Computed values

F-substituted beta-Ga2O3 (C2/m, O-site fraction 1.11%, dopant concentration 6.3×10²⁰ cm⁻³), periodic supercell, dopant charge state q = 0, site next to 3 Ga (1 on tetrahedral sites), undoped r2SCAN cell parameters, site point group m, SOC not included by TASK on r²SCAN geometries (remark: not checked against measurements; another form is close in energy, and other methods may prefer it) → v_doped/v_undoped (band velocity at the Fermi surface, supercell folding corrected) 1, spectral weight of the unfolded band at the Fermi surface 99 %, F character of the band at the Fermi surface 0.4 %, projected weight of the undoped band on the atom to be replaced, at the Fermi surface 0.5 %